[PET-MAD-S 1.6 (machine-learned potential)] NaLiAs2F12 (space group R-3m): frequency of the lowest Γ-point optical mode (negative values denote imaginary frequencies) = -53.75 cm-1
[GGA-PBE] Ba2SnO4 (space group I4/mmm): frequency of the lowest Γ-point optical mode (negative values denote imaginary frequencies) = 84.19 cm-1, mean high-frequency relative permittivity = 4.356, orientationally averaged refractive index in the long-wavelength limit = 2.087, optical anisotropy Δn (ne − no) = 0.024
[CHGNet 0.3.0 (machine-learned potential)] K4ZrCO6 (space group Imm2): frequency of the lowest Γ-point optical mode (negative values denote imaginary frequencies) = 51.92 cm-1
[vdW-DF-cx] Zn2NBr (space group P3m1): frequency of the lowest Γ-point optical mode (negative values denote imaginary frequencies) = 78.71 cm-1
[GGA-PBE] cubic BaZrO3 (space group Pm-3m), at 6 GPa: frequency of the lowest Γ-point optical mode (negative values denote imaginary frequencies) = 110.0 cm-1
[r²SCAN] CoCl2, 2D sheet: frequency of the lowest Γ-point optical mode (negative values denote imaginary frequencies) = 158.8 cm-1
[PBE+D3(BJ)] Ga2Al2Se3S (space group P3m1): frequency of the lowest Γ-point optical mode (negative values denote imaginary frequencies) = 14.39 cm-1, mean high-frequency relative permittivity = 7.009
[PET-OMat-S (machine-learned potential)] Al2AsSb (space group R3m), under +2.4% shear between [0001] and [1-100]: frequency of the lowest Γ-point optical mode (negative values denote imaginary frequencies) = 58.15 cm-1
[MACE-MPA-0 (machine-learned potential)] L10 PdZn (space group P4/mmm), -2% strain applied along the [100] axis: frequency of the lowest Γ-point optical mode (negative values denote imaginary frequencies) = 144.2 cm-1
[GGA-PBEsol] Al3GaP4 (space group Cm), +3.6% strain applied along the [010] axis: frequency of the lowest Γ-point optical mode (negative values denote imaginary frequencies) = 89.07 cm-1, mean high-frequency relative permittivity = 9.044, orientationally averaged refractive index in the long-wavelength limit = 3.007
[CHGNet 0.3.0+D3(BJ) (machine-learned potential)] ScHO2 (space group Cmc2_1): frequency of the lowest Γ-point optical mode (negative values denote imaginary frequencies) = 153.5 cm-1
[MACE-MPA-0 (machine-learned potential)] ScLa2InO6 (space group R3): frequency of the lowest Γ-point optical mode (negative values denote imaginary frequencies) = 104.2 cm-1
[GGA-PBEsol] dhcp Al (space group P63/mmc), +3% biaxial strain in the (0001) plane: frequency of the lowest Γ-point optical mode (negative values denote imaginary frequencies) = 92.45 cm-1
[MACE-MPA-0 (machine-learned potential)] RePdAgIn (space group F-43m), in the MnPdAgIn lattice: frequency of the lowest Γ-point optical mode (negative values denote imaginary frequencies) = 75.59 cm-1
[GGA-PBE] CaTiO2Se (space group P3m1): frequency of the lowest Γ-point optical mode (negative values denote imaginary frequencies) = 143.6 cm-1
[MACE-MPA-0 (machine-learned potential)] KNbO3 (space group Pm-3m), +2% biaxial strain in the (001) plane, other dimensions held: frequency of the lowest Γ-point optical mode (negative values denote imaginary frequencies) = -306.6 cm-1
[MACE-MPA-0 (machine-learned potential)] WNbSi4 (space group I4_1/amd): frequency of the lowest Γ-point optical mode (negative values denote imaginary frequencies) = 123.5 cm-1
[Stillinger-Weber (force field)] HgZn2SeTe2 (space group P3m1), (0001) in-plane biaxial strain of -3.6%, no out-of-plane cell relaxation: frequency of the lowest Γ-point optical mode (negative values denote imaginary frequencies) = 40.98 cm-1
[SevenNet-0 (machine-learned potential)] La2Y3LuO9 (space group Cm): frequency of the lowest Γ-point optical mode (negative values denote imaginary frequencies) = 59.60 cm-1
[r²SCAN] CsGeI2Br (space group Pmmm), (001) in-plane biaxial strain of +2%, no out-of-plane cell relaxation: frequency of the lowest Γ-point optical mode (negative values denote imaginary frequencies) = -136.3 cm-1
[PW91] wurtzite GaAs (space group P63mc): frequency of the lowest Γ-point optical mode (negative values denote imaginary frequencies) = 56.39 cm-1
[PET-OMat-S (machine-learned potential)] Nb4AsP3 (space group C2): frequency of the lowest Γ-point optical mode (negative values denote imaginary frequencies) = 143.4 cm-1
[GGA-PBEsol] wurtzite SiGe, biaxially strained by +1.6% in the (10-10) plane: frequency of the lowest Γ-point optical mode (negative values denote imaginary frequencies) = 69.75 cm-1
[GGA-PBE] wurtzite HgSe (space group P63mc), on the lattice of CdSe: frequency of the lowest Γ-point optical mode (negative values denote imaginary frequencies) = 18.26 cm-1